DFT results

ordered Mg0.75Zn0.25O (C2/m, no. 12), (010) surface, 7.5-Å-thick slab by PET-OMAD-S+D3(BJ) (machine-learned potential) → γ_surf 2.63 J m⁻²
AgAlSSe (Cc, no. 9), (010) surface, 4.2-Å-thick slab by PBE → γ_surf 0.27 J m⁻²
ordered In0.5Ga0.5P0.5As0.5 (P3m1, no. 156), (11-20) surface, 4.1-Å-thick slab by PBEsol (remark: doubtful: it includes the strain energy of another functional's geometry) → γ_surf 0.50 J m⁻²
alpha-quartz silica (P3221, no. 154), (0001) surface, 7.4-Å-thick slab by PBEsol (remark: doubtful: it includes the strain energy of another functional's geometry) → γ_surf 2.29 J m⁻² [measured: SiO2 (quartz, P3121): mean surface energy 0.78 J/m² (powder)]
C49 zirconium disilicide, (001) surface, 3.7-Å-thick slab by PBE → γ_surf 1.55 J m⁻²
RhPd2 (P-3m1, no. 164), (0001) surface, 13.5-Å-thick slab by PBE → γ_surf 1.35 J m⁻²
Ga2AlP3 (P3m1, no. 156), (11-20) surface, 7.8-Å-thick slab by WC (remark: doubtful: it includes the strain energy of another functional's geometry) → γ_surf 0.93 J m⁻²
ordered Mg0.5Zn0.5O (Cm, no. 8), (010) surface, 8.3-Å-thick slab by PET-MAD-S 1.6 (machine-learned potential) → γ_surf 1.37 J m⁻²
BaHgO2 (R-3m, no. 166), (11-20) surface, 6.3-Å-thick slab by PBE → γ_surf 0.38 J m⁻²
ordered In0.5Ga0.5As (P3m1, no. 156), (11-20) surface, 8.4-Å-thick slab by PBE → γ_surf 0.38 J m⁻²
white tin (tin), (110) surface, 16.5-Å-thick slab by RPBE → γ_surf 0.40 J m⁻² [measured: Sn (I41/amd): mean surface energy 0.685 J/m² (at the melting point)]
ordered MnSi0.5Ge0.5 (P21, no. 4), (001) surface, 9.2-Å-thick slab by PBE → γ_surf 1.80 J m⁻²
CsCl-type HfRu, (110) surface, 11.3-Å-thick slab by PBEsol → γ_surf 2.58 J m⁻²
Mo2C (Pbcn), (010) surface, 9.1 Å film by PBEsol (remark: doubtful: it includes the strain energy of another functional's geometry) → γ_surf 3.43 J m⁻²
GeSiO4 (Cmmm), (010) surface, 9.2 Å film by PBEsol+D3(BJ) (remark: doubtful: it includes the strain energy of another functional's geometry) → γ_surf 1.71 J m⁻²
cubic zirconium oxysulfide, (001) surface, 8.6-Å-thick slab by PBE → γ_surf 1.27 J m⁻²
Al (aluminum) (Fm-3m, no. 225), (001) surface, 4.0-Å-thick slab by PBEsol → γ_surf 1.15 J m⁻² [measured: Al (Fm-3m): mean surface energy 1.1 J/m² (300 K, approximate)]
Ga2AlAs3 (Imm2, no. 44), (010) surface, 12.1-Å-thick slab by PBE+D3 (remark: doubtful: it includes the strain energy of another functional's geometry) → γ_surf 0.75 J m⁻²
Pb4SSe3 (P4/mmm), (110) surface, 9.1 Å film by r2SCAN+rVV10 (remark: doubtful: it includes the strain energy of another functional's geometry) → γ_surf 0.41 J m⁻²
Mo3Al (Immm), (010) surface, 8.8 Å film by PET-MAD-S 1.6 (machine-learned potential) → γ_surf 2.74 J m⁻²
ScAlN2 (R-3m), (11-20) surface, 7.6 Å film by PBE → γ_surf 2.58 J m⁻²
Sr2TiSnO6 (I4/m), (100) surface, 8.5 Å film by PBE → γ_surf 0.97 J m⁻²
HfSnO4 (Cmmm, no. 65), (100) surface, 13.7-Å-thick slab by MACE-MPA-0 (machine-learned potential) → γ_surf 0.87 J m⁻²
CrFeB8 (P2/m, no. 10), (110) surface, 5.0-Å-thick slab by PBE (remark: doubtful) → γ_surf 1.93 J m⁻²
ordered Ga0.5Al0.5P (R3m, no. 160), (11-20) surface, 5.8-Å-thick slab by PET-OMat-S (machine-learned potential) → γ_surf 0.86 J m⁻²
rock-salt indium nitride (Fm-3m, no. 225), (001) surface, 13.9-Å-thick slab by rev-vdW-DF2 (remark: doubtful: it includes the strain energy of another functional's geometry) → γ_surf 0.95 J m⁻²
AlTaO4 (P2/c), (001) surface, 9.8 Å film by PBEsol → γ_surf 1.65 J m⁻²
CuAlNCl (P3m1, no. 156), (11-20) surface, 9.7-Å-thick slab by PBE → γ_surf 0.73 J m⁻²
Ga2Al2GeO8 (C2/m, no. 12), (001) surface, 15.2-Å-thick slab by r2SCAN → γ_surf 1.61 J m⁻²
NiZnSe2 (R-3m, no. 166), (11-20) surface, 5.4-Å-thick slab by PBE → γ_surf 0.55 J m⁻²
CdSnSb2 (R3m, no. 160), (11-20) surface, 4.6-Å-thick slab by PET-OMat-S (machine-learned potential) → γ_surf 0.28 J m⁻²
ordered Hf0.5Zr0.5O2 (P21, no. 4), (001) surface, 10.4-Å-thick slab by PBE (remark: doubtful: it includes the strain energy of another functional's geometry) → γ_surf 2.16 J m⁻²